{"formula": "2H-NbS2", "sg": "P6_3/mmc, No. 194", "xc": "r2SCAN+D3(BJ)", "formation energy [eV per atom]": -1.3, "measured": "NbS2 (phase not stated): formation enthalpy -356 kJ/mol (298.15 K)"}